Calculated properties

crystal & space group & system & method & remark & result \\
\hline
half-Heusler LuNiBi & - & free holes & HSE06 + spin-orbit coupling & - & thermoelectric power at 900 K and a carrier density of 1e+18 cm⁻³ -25 uV/K; thermoelectric power at 900 K and a carrier density of 1e+19 cm⁻³ -9 uV/K; thermoelectric power at 900 K and a carrier density of 1e+20 cm⁻³ 91 uV/K \\
Bi2(CO3)3 & No. 199 & - & r2SCAN & - & Fröhlich polaron constant α of conduction electrons 8.01; hole Fröhlich coupling constant 7.59; effective longitudinal optical phonon frequency 41 meV \\
BaNb2O6 & C2/m & at 300 K & r2SCAN & - & median heat-carrier speed in the most thermally conductive direction 2.3 km s⁻¹; median lifetime of phonons carrying heat along the best-conducting direction 2.2 ps \\
Sm4O4Se3 & No. 38 & - & r2SCAN & - & mean on-site interatomic force constant (IFC) for Sm 203 N/m; mean on-site interatomic force constant (IFC) for O 166 N/m; mean on-site interatomic force constant (IFC) for Se 91 N/m \\
Cu3(AsO4)2 & P-1 & at 300 K & r2SCAN & - & wavenumber below which vibrational modes carry 50% of the heat current 61 cm^-1; wavenumber below which vibrational modes carry 90% of the heat current 173 cm^-1 \\
Bi12SnO20 & I23 & holes & r²SCAN + spin-orbit coupling & - & peak relaxation-time-normalized power factor at 300 K 11 ×10¹⁰ W/(m K² s); peak relaxation-time-normalized power factor at 600 K 23 ×10¹⁰ W/(m K² s); peak relaxation-time-normalized power factor at 900 K 28 ×10¹⁰ W/(m K² s) \\
ordered Mg0.5Zn0.5Se0.5S0.5 & No. 156 & - & r2SCAN & - & rms vibrational amplitude of sulfur in the c direction at 298 K 0.103 angstrom; root-mean-square displacement of sulfur perpendicular to the c axis at 298 K 0.104 angstrom \\
BaGa2O4 & No. 36 & free holes & HSE06 + spin-orbit coupling & The holes are so heavy that they may hop rather than move in bands, which the calculation assumes & peak relaxation-time-normalized power factor at 300 K 5.2 ×10¹⁰ W/(m K² s); peak relaxation-time-normalized power factor at 600 K 5.7 ×10¹⁰ W/(m K² s); peak relaxation-time-normalized power factor at 900 K 6.1 ×10¹⁰ W/(m K² s) \\